Simulation summary

With HSE06 hybrid DFT, we obtain for a Si vacancy near the interface of nitrided SiO2 on the polar faces of 4H-SiC (5.8 Å into the 4H-SiC from interface 1, the Si face, (0001), of 4H-SiC against nitrided SiO2, at a site bonded to 4 C) (remark: one site in one model; this method missed its lab check) a disproportionation energy U_eff for 2 D^q → D^(q+1) + D^(q−1), q = -2 of 1.15 eV.